Calculated properties

With r2SCAN-D4/SMD//B3LYP-D4, we obtain for the aqueous cleavage of the Si-P bond of SiF3-PH2 (a cluster model of phosphorus-doped silicon) by HF2⁻ (3 further explicit waters, etchant at 1 mol/L, associative path) (remark: this method missed its lab check; in ωB97M-V/SMD it lies below a neighboring minimum, so is no barrier from that side) a Gibbs free energy of the fourth transition state (Si-P bond cleavage) relative to the separated reactants at 25 °C of -104.9 kJ/mol.

Calculations on Ge–N bond scission in GeF₃-NHGe(OH)₃ (oxidized Ge nitride surface cluster) by aqueous H₂O₂ with retention of the O–O bond (3 further explicit waters, etchant at 1 mol/L, associative path) with ωB97M-V/C-PCM//B3LYP-D4 (remark: this method missed its lab check) yield a free energy of the fourth TS referenced to the isolated reactants, Ge-O forming, H transferred, T = 25 °C of -7.4 kJ/mol, a Gibbs free energy change from the separated reactants to the fourth intermediate (an adduct) at 25 °C of -40.5 kJ/mol, a Gibbs free energy of the fifth intermediate (adduct) relative to the separated reactants at 25 °C of -32.1 kJ/mol and a relative free energy of the product complex (PC) at 25 °C, with the sum of the isolated reactants set to zero of -20.6 kJ/mol.

With ωB97M-V/SMD//B3LYP-D4, we obtain for the Si(SiH₃)F₂-SiH₃ + HO₂⁻ reaction in water (Si–Si bond oxidation, silicon cluster model) (1 further explicit water, etchant at 1 mol/L, multistep oxidation) (remark: this method missed its lab check; with so few waters the separated reactants lie too high, so the etchant seems too reactive) a Gibbs energy of the fourth transition state relative to the separated reactants (2 Si-O bonds form, Si-Si breaks, O-O breaks and H transfer, 25 °C) of -31.7 kJ/mol and a relative free energy of the product complex (PC) at 25 °C, with the sum of the isolated reactants set to zero of -614.0 kJ/mol.

Calculations on the aqueous cleavage of the Si-O bond of Si(OSi(OH)3)F2-OSi(OH)3 (a cluster model of SiO2) by HF2⁻ (3 further explicit waters, etchant at 1 mol/L, associative path) with ωB97M-V/SMD//B3LYP-D4 (remark: this method missed its lab check) yield a Gibbs free energy of the fourth transition state (Si-O bond cleavage) relative to the separated reactants at 25 °C of -7.6 kJ/mol and a relative free energy of the product complex (PC) at 25 °C, with the sum of the isolated reactants set to zero of -29.1 kJ/mol.

With LC-ωPBE-D3(BJ)/SMD//B3LYP-D4, we obtain for the aqueous cleavage of the Si-O bond of SiF-O at a corner of the prism Si6O9, on the edge between its two triangles, whose other corners bear H (a cluster model of SiO2) by acid hydrolysis with H3O⁺ (3 further explicit waters, etchant at 1 mol/L, associative path) (remark: this method missed its lab check; a structure keeps a stray imaginary mode; probably too high, as the hydronium must stay beside the bond) a Gibbs free energy of the fourth transition state (Si-O bond cleavage) relative to the separated reactants at 25 °C of 105.1 kJ/mol.

With PBE0-D3(BJ)/SMD//B3LYP-D4, we obtain for the aqueous cleavage of the Si-O bond of Si(OSiH3)(OH)2-OSiH3 (a cluster model of SiO2) by water (4 further explicit waters, in pure water, associative path) (remark: this method missed its lab check) a Gibbs free energy of the fourth transition state (Si-O bond cleavage) relative to the separated reactants at 25 °C of 74.2 kJ/mol and a relative free energy of the product complex (PC) at 25 °C, with the sum of the isolated reactants set to zero of 25.6 kJ/mol.